Simulation summary

AlB2-type ThSi$_2$(10$\bar{1}$0) surface by r2SCAN → surface energy per unit area 0.98 J m⁻²
Mg$_2$P$_2$Se$_6$(0001) surface (space group R$\bar{3}$, rhombohedral) by r2SCAN+rVV10 → surface energy per unit area 0.13 J m⁻²
Ti$_2$VO$_5$(100) surface (space group C2/c, monoclinic) by r2SCAN → surface energy per unit area 1.32 J m⁻²
V8Ga (space group R-3), (10-10) surface by r2SCAN → surface energy per unit area 2.33 J m⁻²
Ba$_2$H$_3$Br(10$\bar{1}$1) surface (space group P$\bar{3}$m1, trigonal) by r2SCAN (remark: may be polar) → surface energy per unit area 0.59 J m⁻²
CaTi$_2$SnO$_6$(011) surface (space group Amm2, orthorhombic) by r2SCAN → surface energy per unit area 0.95 J m⁻²
Cu$_2$MnSn(211) surface (space group Fm$\bar{3}$m, cubic) by r2SCAN → surface energy per unit area 1.01 J m⁻²
TiNiGe(210) surface (space group Pnma, orthorhombic), non-spin-polarized by r2SCAN → surface energy per unit area 1.88 J m⁻²
LiBeSb(11$\bar{2}$0) surface (space group P6$_3$mc, hexagonal) by r2SCAN → surface energy per unit area 0.70 J m⁻²
Sr$_4$Nb$_5$O$_{15}$(311) surface (space group C2/m, monoclinic) by r2SCAN → surface energy per unit area 1.33 J m⁻²
MgCoNi(101) surface (space group Amm2, orthorhombic) by r2SCAN → surface energy per unit area 1.76 J m⁻²
BiInO$_2$(01$\bar{1}$5) surface (space group R$\bar{3}$m, rhombohedral) by r2SCAN+rVV10 → surface energy per unit area 0.93 J m⁻²
Zn$_3$Te$_2$S(01$\bar{1}$3) surface (space group P3m1, trigonal) by r2SCAN+rVV10 → surface energy per unit area 0.48 J m⁻²
A-site-ordered perovskite AgCu$_3$V$_4$O$_{12}$(310) surface by r2SCAN → surface energy per unit area 0.73 J m⁻²
Ti$_2$CrRh(001) surface (space group P4/mmm, tetragonal) by r2SCAN → surface energy per unit area 2.37 J m⁻²
HfRhGa(30$\bar{3}$2) surface (space group P$\bar{6}$2m, hexagonal) by r2SCAN → surface energy per unit area 1.83 J m⁻²
SrCd2As2 (space group P-3m1), (0001) surface by r2SCAN+rVV10 → surface energy per unit area 0.66 J m⁻²
YMoC2 (space group Pnma), (001) surface by r2SCAN → surface energy per unit area 1.77 J m⁻²
Ti5Sn (space group P21/m), (001) surface by r2SCAN → surface energy per unit area 1.52 J m⁻²
hexagonal Mn$_5$Si$_3$(0001) surface by r2SCAN → surface energy per unit area 1.74 J m⁻²
HfCoGe (space group Pnma), (112) surface by r2SCAN → surface energy per unit area 2.05 J m⁻²
Ti$_2$Ni$_3$Zn(10$\bar{1}$4) surface (space group P$\bar{3}$m1, trigonal), non-spin-polarized by PBEsol → surface energy per unit area 1.93 J m⁻²
Rb$_2$Te$_2$(21$\bar{3}$0) surface (space group P$\bar{6}$2m, hexagonal) by r2SCAN+rVV10 (remark: may be polar) → surface energy per unit area 0.28 J m⁻²
NaBr (space group P63/mmc), (21-30) surface by r2SCAN → surface energy per unit area 0.16 J m⁻²; vs measured: NaBr (Fm-3m): surface energy = 0.178 J/m² ((001) face, extrapolated to 0 K, cleavage or contact angle)